At the HSE06 (relaxed in HSE06) level, fluorine substituting for oxygen in amorphous InGaZnO4 generated with a cooling rate of 270 K/ps (at an O site originally bonded to Ga at 1.87 Å, Zn at 2.03 Å, Zn at 2.05 Å, In at 2.26 Å) (remark: a learned potential made the glass; not checked against measurements; one site in one model; includes a lasting rearrangement of the glass) shows an O vacancy filling energy relative to ½F2 (q = 0 empty, q = +1 filled, EF at the CBM, negative if exothermic) of -4.41 eV and an O vacancy filling energy relative to ½F2 (q = +2 empty, q = +1 filled, EF at the CBM, negative if exothermic) of -3.96 eV.